When CuAgSiSe3 (space group P21) is calculated with LDA (remark: doubtful: it includes the strain energy of another functional's geometry), the excess enthalpy over a mechanical mixture of Cmc21 Cu2SiSe3 and Cmc21 Ag2SiSe3 is 1.264 meV per atom.